Calculated properties

* Ba2SbAs3Bi2 (P1): vdW-DF-cx (remark: doubtful: it includes the strain energy of another functional's geometry) energy relative to the composition-weighted average of BaAs2Bi and BaSb2Bi in their C2/m forms 5.946 meV per atom